Computed values

When dicarbonyl(cyclopentadienyl)(ethyl)ruthenium adsorbed on a full inhibitor layer of acetic acid (bound by AcOH + OH* → C2H3O2* + H2O; 0.7 per nm²) on methylated amorphous SiO<sub>2</sub> as a model for SiOCH, with 2.8 Si–CH<sub>3</sub> nm⁻² and 1.4 OH nm⁻² (1.45 nm² cell) is calculated with transition-state theory on r2SCAN+rVV10 (remark: not checked against measurements; one patch of a glass that a learned potential made; the slab may have a lower form; with estimated vibrations), the base-10 logarithm of the rate constant for desorption of the intact molecule in s⁻¹ at 150 °C is 12.2.
We ran transition-state theory on optB88-vdW//r2SCAN+rVV10 on Ge2H6 adsorbed on Cl/Si(100)-(2×1) at one Cl per dimer atom (1.18 nm² cell) (remark: not checked against measurements) and found that its base-10 logarithm of the rate constant for desorption of the intact molecule in s⁻¹ at 150 °C is 12.6.
We ran transition-state theory on optB88-vdW//r2SCAN+rVV10 on HfI4 adsorbed on a full inhibitor layer of butanal (bound by butanal → C4H7O* + ½ H2; 4.0 per nm²) on clean W(110) surface (1.48 nm² cell) (remark: not checked against measurements; with estimated vibrations) and found that its base-10 logarithm of the rate constant for desorption of the intact molecule in s⁻¹ at 150 °C is 12.9.
When bis(ethylcyclopentadienyl)ruthenium adsorbed on a full inhibitor layer of butanethiol (bound by BuSH → C4H9S* + ½ H2; 5.7 per nm²) on clean Ru(0001) surface (1.57 nm² cell) is calculated with transition-state theory on r2SCAN+rVV10 (remark: not checked against measurements; with estimated vibrations), the base-10 logarithm of the rate constant for desorption of the intact molecule in s⁻¹ at 150 °C is 12.7.
We ran transition-state theory on ωB97M-V//r2SCAN+rVV10 on H2 adsorbed on a full inhibitor layer of acetylacetone (enol) (bound by Hacac + NH2* → C5H7O2* + NH3; 3.4 per nm²) on NH<sub>2</sub>/NH-terminated amorphous Si<sub>3</sub>N<sub>4</sub> (4.3 NH<sub>2</sub>/nm², 4.3 NH/nm²) (1.16 nm² cell) (remark: r2SCAN+rVV10 missed its lab check on layers' densities and losses; one patch of a glass that a learned potential made; the slab has a lower form) and found that its base-10 logarithm of the rate constant for desorption of the intact molecule in s⁻¹ at 150 °C is 12.8, its base-10 logarithm of the rate constant for desorption of the intact molecule in s⁻¹ at 250 °C is 12.8, its base-10 logarithm of the rate constant for desorption of the intact molecule in s⁻¹ at 350 °C is 12.8 and its base-10 logarithm of the rate constant for desorption of the intact molecule in s⁻¹ at 450 °C is 12.8.
When tetrakis(dimethylamido)molybdenum adsorbed on a full inhibitor layer of butanethiol (bound by BuSH → C4H9S* + ½ H2; 5.6 per nm²), less one molecule per cell, on clean TiN(100) (1.78 nm² cell) is calculated with transition-state theory on rev-vdW-DF2//r2SCAN+rVV10 (remark: not checked against measurements; its electronic state is in doubt; the reference layer relaxed to a lower form; with estimated vibrations), the base-10 logarithm of the rate constant for desorption of the intact molecule in s⁻¹ at 150 °C is 12.1.
When tricarbonyl(trimethylenemethane)ruthenium adsorbed on a full inhibitor layer of acetic acid (bound by AcOH + OH* → C2H3O2* + H2O; 5.4 per nm²) on amorphous Al<sub>2</sub>O<sub>3</sub> film surface with an areal OH density of 7.2/nm² (1.11 nm² cell) is calculated with transition-state theory on HSE06-D3(BJ)//r2SCAN+rVV10 (remark: not checked against measurements; one patch of a glass that a learned potential made; the reference layer relaxed to a lower form; the slab has a lower form; with estimated vibrations), the base-10 logarithm of the rate constant for desorption of the intact molecule in s⁻¹ at 150 °C is 12.8.